Simulation summary

| Formula | Space group | System | Method | Mean atomic volume [Å³/atom] |
|---|---|---|---|---|
| Cd2MgSe4Zn | No. 6 | - | PET-MAD-S 1.6 (machine-learned potential) | 26.6 |
| In6PSb5 | No. 21 | under 1.5 GPa | PBEsol | 31.9 |